Formula	Theory	Remark	Radius of the largest interstitial hole, to the nearest nucleus [Å]
the Σ7 (0001) twist grain boundary in hcp Ti	DFT-r2SCAN	r2SCAN puts another bulk phase lower	2.08
(44-81) twin in WC-type TaN	DFT-r2SCAN	a lower structure may exist	2.20